First-principles data

formula; method; remark; upper limit to log₁₀ k at 100 °C (high-pressure limit, k in cm³ molecule⁻¹ s⁻¹); upper limit to log₁₀ k at 200 °C (high-pressure limit, k in cm³ molecule⁻¹ s⁻¹); upper limit to log₁₀ k at 300 °C (high-pressure limit, k in cm³ molecule⁻¹ s⁻¹); upper limit to log₁₀ k at 400 °C (high-pressure limit, k in cm³ molecule⁻¹ s⁻¹)
the gas-phase ligand exchange MoBr4 + AlI3 → MoBr3I + AlBrI2; collision theory for hard spheres 5 Å across; "not checked against measurements; no saddle was found, and the real rate may be far lower"; -9.8; -9.8; -9.7; -9.7
the gas-phase protolysis RhCl2F + HF → RhClF2 + HCl; collision-limit rate theory on CCSD(T)//ωB97X-D3(BJ); "the same calculation in ωB97M-V missed its lab check on rates; no saddle was found, and the real rate may be far lower; a large T1 diagnostic"; -16.8; -15.2; -14.2; -13.5